DFT results

Compound & System & Functional & Remark & Result \\
\hline
otherwise H-covered Si(001)-2×1 & band of the bend of GeH bonded to Ge and two Si (the higher in wavenumber of 2 such; one mode per cell) at the reacting site after the step H2O(g) → OH* + H* (at the two atoms of one dimer (bare Ge and bare Ge)), 2.4 nm² cell & rev-vdW-DF2 & the product may have lower forms & harmonic vibrational wavenumber ν̃ 542 cm⁻¹ \\
α-cristobalite SiO2(101) with 4.9 NH2 per nm² & band of the Si-N stretch of NH2 bonded to Si (mixed with the motion of the slab's own bonds; rock of NH2 bonded to Si; 2 modes per cell) at the reacting site before the step N-H* + HfCl4 → N-HfCl3* + HCl, 1.6 nm² cell & HSE06-D3(BJ) & such values missed their lab check in r2SCAN+rVV10; one of several forms of this termination & ω_harm (intensity-weighted mean) 902 cm⁻¹ \\